Simulation summary

initially bare Si(100), with buckled dimers (p(2×2)), after adsorbing 8.5 Cl per nm², 1.18 nm² cell by HSE06//r2SCAN+rVV10 (remark: a rebuilt layer, which a real surface needn't reach; r2SCAN+rVV10 missed its lab check on level shifts) → highest occupied state of the slab relative to the vacuum level -6.55 eV, LUMO level of the slab relative to vacuum -5.06 eV
α-cristobalite SiO2(101) with 4.9 Si-CH3 per nm², etch step (*O)3Si(CH3) + H2O(g) → (*O)2Si(CH3)(OH) + *OH (H2O breaking the Si-O back bond), simulation cell of 1.63 nm² by r2SCAN+rVV10 → energy of the highest occupied state of the initial slab, referenced to vacuum -7.32 eV, pre-reaction lowest unoccupied energy level of the slab with respect to vacuum -0.65 eV, change in outward dipole moment per cell from the initial surface to the transition state 0.06 e Å
β-Si₃N₄(0001) surface with 6.0 NH₂ groups and 6.0 NH groups per nm², etch step (*N)2(*NH)HfF + HF(g) + H2O(g) → (*N)2HfF2···*NH2 + H2O(g) (HF adding across the Hf-N back bond (to *NH), with H2O as the proton's relay; Hf in place of the reacting Si atom; the site also has a dative bond to *NH), simulation cell of 1.50 nm² by r2SCAN+rVV10 → energy of the highest occupied state of the initial slab, referenced to vacuum -4.55 eV, pre-reaction lowest unoccupied energy level of the slab with respect to vacuum -0.70 eV, highest occupied orbital energy ε_HOMO of the slab relative to E_vac (post-step, any volatile product removed) -4.73 eV, vacuum-referenced energy of the slab's lowest unoccupied state after reaction and desorption of any volatile product -0.74 eV